Zr2Te3 (R-3), (11-20) surface; r2SCAN; surface energy 0.58 J/m2
RuIr3O8 (Immm), (211) face; r2SCAN; surface energy 1.90 J/m2
LaMg2Ni9 (R-3m), (0001) surface; r2SCAN; surface energy 1.89 J/m2
Ho3CuGeS7 (P63), (10-12) surface; r2SCAN; surface energy 0.77 J/m2